## barium molybdenum oxide (BaMoO₃) (space group Pm-3m, no. 221), pressurized to 20 GPa
LAK results
volume: 12.5 Å^3/atom

## ordered Si₃.₅Ge₁.₅C₂ (space group Imm2, no. 44), under biaxial strain of -3% in the (001) plane
MACE-MPA-0 (machine-learned potential) results
remark: doubtful: it relaxed to a cell whose proportions differ from the given one's by over 8%
energy relative to the unstrained structure: 12.18 meV per atom
average in-plane stress (tensile positive): -4.662 GPa

## trigonal selenium (space group P3₂21, no. 154), +2.4% (0001) biaxial strain, out-of-plane dimension fixed
PBE+D3(BJ) results
reciprocal of the direction-averaged inverse hole effective mass: 0.282 m_0
energy relative to the unstrained structure: 3.209 meV per atom
average in-plane stress (tensile positive): 0.886 GPa
measured: unstrained Se (trigonal, P3121): hole mass = 1.4 m_e (density-of-states)

## TiW₃ intermetallic (space group P2/m, no. 10), -1.5% [001] uniaxial strain
PBEsol results
electronic DOS in a window of about ±0.2 eV centered on the Fermi energy: 0.821 states/eV per atom